HSE06 run on SnP2O3Cl8 (P-1), (001) surface, ending in half a plane of Cl over half a plane of Cl and P, from the bulk band edges finished: electron affinity χ = 3.17 eV
HSE06 run on Sn2H3CPO3Cl2 (P-1), (0 0 1)-oriented surface, outermost layer Sn, subsurface Cl, from the bulk band edges finished: electron affinity χ = 2.15 eV